compound, system, functional, remark, ²⁷Al quadrupolar coupling constant [MHz], spin density integrated over the atom's Voronoi cell [electrons]
wurtzite aluminium nitride, "complex formed by the hydrogen interstitial and germanium at the aluminum position (H_i–Ge_Al), charge +1, spin 1/2, about Cs symmetry, nucleus: Al with 4 N at 1.88 to 1.90 Å, 3.96 Å from the atom with the most spin", r2SCAN on HSE06 geometries, this charge is never the stable one, 1.89, 0.013
α-aluminium oxide, "beryllium at the aluminum position (BeAl), charge +1, spin 1, about C1 symmetry, nucleus: Al with 6 O at 1.84 to 2.02 Å, 1.98 Å from the atom with the most spin", PBEsol on HSE06 geometries, -, 4.08, -0.008